Calculated properties

We ran a mean-field microkinetic model on r²SCAN+rVV10//rev-vdW-DF2 (worse than guessing on published processes) on thermal atomic layer deposition of TiSi2 from Ti(C6H6)2 and then SiH3Cl on the silicon-terminated C54-TiSi2(111) surface (doses: 10 Pa for 2 s then 100 Pa for 10 s, with 5 s purges) (remark: this model missed its lab check; the model has no sink for the precursor's carbon, so any that stays limits growth; saturation is unsure, as dense layers rebuild the surface; no growth of TiSi2, with solid SiC favoured; that may be false, as this functional puts deposition too far uphill; the lack of growth may be false, as a ligand can't leave in the model) and found that its net Si deposition per ALD cycle at 100 °C is 0.00 atoms/nm² and its net Ti deposition per ALD cycle at 100 °C is 0.00 atoms/nm².